{"compound": "Ra9Pd6O2", "space_group": "R-3", "method": "r²SCAN", "volume [Å³/atom]": 33}
{"compound": "Be₂C₂Hf", "space_group": "P3̄m1", "method": "r²SCAN", "volume [Å³/atom]": 9}